DFT results

- Sr4ZnIn3 in P4/mmm, (001) surface, ending in half a plane of Zn over Sr: DFT-r2SCAN work function 3.49 eV
- V3Al2C in P4132, (111) surface, ending in V3C over Al: DFT-r2SCAN work function 3.75 eV
- BiFeIrO6 in P-31c, (10-12) surface, ending in O over O, O and O: DFT-r2SCAN work function 5.84 eV
- (0001) GdNiZn surface in P-62m, Gd3Ni termination above Ni2Zn3: DFT-r2SCAN work function 3.16 eV
- (001) GdCBr surface in C2/m, Br termination above Gd: r²SCAN+rVV10 work function 4.63 eV
- (10-11) InMo6S8 surface in R-3, half a plane of In termination above S: DFT-r2SCAN work function 4.87 eV
- Fe2P-type Pt2Ge in P-62m, (10-10) surface, ending in Pt over Ge, Pt and Pt2Ge: DFT-r2SCAN work function 5.05 eV
- (0001) Ba2Zn2Bi2O surface in P63/mmc, Zn termination above Bi: r²SCAN+rVV10 work function 4.84 eV
- (110) β-NbH surface, NbH2 termination above Nb: DFT-r2SCAN work function 3.78 eV
- (100) cubic SrRuO3 surface in Pm-3m, SrO termination above RuO2: DFT-r2SCAN work function 2.37 eV [measured: SrRuO3 (perovskite, Pnma): work function = 5.2 eV]
- (010) Ba2NiIrIn4 surface in Amm2, Ba2NiIrIn4 termination above Ba2NiIrIn4: DFT-r2SCAN work function 3.52 eV
- (101) Np2Se5 surface in P42/nmc, half a plane of Se termination above NpSe: DFT-r2SCAN work function 5.15 eV
- (0001) Co2Al2Si surface in P-3m1, Al termination above Co: DFT-r2SCAN work function 4.41 eV
- (103) TbIrGe2 surface in Immm, TbGe2 termination above 2 Ge: DFT-r2SCAN work function 4.01 eV
- (10-1) AgAsSe surface in P21, Ag termination above AsSe: DFT-r2SCAN work function 4.91 eV
- (10-10) Co2GaGe2 surface in P-3m1, half a plane of Ga termination above CoGe: DFT-r2SCAN work function 4.57 eV
- (101) Ti3Cu4 surface in I4/mmm, Cu termination above Ti: DFT-r2SCAN work function 3.85 eV
- (10-11) CdSnAsP surface in R3m, Cd termination above P: r²SCAN+rVV10 work function 4.63 eV
- (201) Sc3Se4 surface in Cmmm, Sc3Se4 termination above Sc3Se4: DFT-r2SCAN work function 3.82 eV
- (101) CuAgGa4 surface in P4/mmm, Ga termination above Ga and CuAg: DFT-r2SCAN work function 4.42 eV
- (101) PrRhGe3 surface in I4mm, Ge termination above Ge and Rh: DFT-r2SCAN work function 4.74 eV
- (10-11) Hf6InN surface in R-3, half a plane of In termination above Hf: DFT-r2SCAN work function 3.77 eV
- (110) L12 Pt3Ag surface, half a plane of Pt termination above PtAg: DFT-r2SCAN work function 5.12 eV
- (111) CaAu3Ga surface in Pa-3, 3 Au termination above 3 Ca: DFT-r2SCAN work function 3.49 eV